Simulation summary

DFT-r2SCAN run on tetragonal LaPd2Sb2(100) surface (space group No. 129), 7.0-Å-thick slab finished: mean nearest-neighbour distance = 2.757 Å, film thickness (nucleus to nucleus) = 5.360 Å, shortest interatomic contact = 2.549 Å
r2SCAN+D3(BJ) run on alpha-HgS, Al on the Hg site, doped with 8.33% aluminum (remark: doubtful) finished: lattice volume change on a per-atom basis = -3.526 %
DFT-HSE06 run on cubic Na3Bi(110) surface, 8.1-Å-thick slab (remark: doubtful) finished: work function Φ = 3.64 eV
DFT-PBE run on layered α-LiAlO2(11-20) surface, 4.2-Å-thick slab finished: mean nearest-neighbour distance = 1.862 Å, film thickness (nucleus to nucleus) = 2.824 Å, shortest interatomic contact = 1.755 Å
r2SCAN0 run on rhombohedral TlInP2(11-20) surface (space group No. 160), 10.7-Å-thick slab finished: computed energy band gap = 1.80 eV
DFT-PBEsol run on rhombohedral RhCo3Si4 (space group No. 146), Ga on the Si site (next to 6 Co, 1 Rh and 6 Si), on 1 of 16 sublattice sites (remark: doubtful: it includes the strain energy of another functional's geometry) finished: substitution energy = 0.63 eV
MACE-MPA-0 (machine-learned potential) run on L12 Fe3Pt (space group Pm-3m), (111) surface, 4.2 Å film finished: specific surface energy = 1.79 J/m2
PET-OMAD-S (machine-learned potential) run on hexagonal WPb2 (space group No. 180) finished: cell volume per atom = 21.7 Å3/atom
PBE+D4 run on CuPt-ordered In0.5Ga0.5P (space group No. 160), Mg on the In site, doped with 25% magnesium finished: computed widest gap in the density of states around EF = 0.811 eV, computed E_LUMO − E_HOMO = 0.000 eV [experimental value: undoped In0.5Ga0.5P (CuPt-ordered, R3m): band gap = 1.85 eV (298 K, ordered alloy, smallest gap observed)]
optB88-vdW run on SnZnSSe (space group R3m), neutral Se vacancy, 28-atom cell, from the pure elements (remark: doubtful: it includes the strain energy of another functional's geometry) finished: formation energy = 1.85 eV
DFT-r2SCAN run on delafossite CuYO2 (space group No. 166), Cd on the Cu site, doped with 14.3% cadmium finished: net magnetic moment of the simulation cell (spin only) = 0.997 μ_B, highest spin moment of any atom = 0.199 μ_B
MACE-MPA-0 (machine-learned potential) run on tetragonal Heusler FeRh2Sb(100) surface, 4.0-Å-thick slab finished: specific surface energy = 1.42 J/m2
DFT-PBE run on GaAlPSb (space group R3m), neutral P vacancy, 28-atom cell finished: density of states within about 0.4 eV of the Fermi energy = 0.218 states/eV per atom
DFT-PBE run on NaLiTaNbO6 (space group R3) finished: effective mass of electrons = 1.11 m₀
DFT-PBEsol run on rhombohedral In2CS(11-20) surface (space group No. 160), 5.7-Å-thick slab finished: computed energy band gap = 0.43 eV
MACE-MPA-0 (machine-learned potential) run on ZrPtSi2 (space group Pmn21), (100) surface, 4.1 Å film finished: specific surface energy = 1.25 J/m2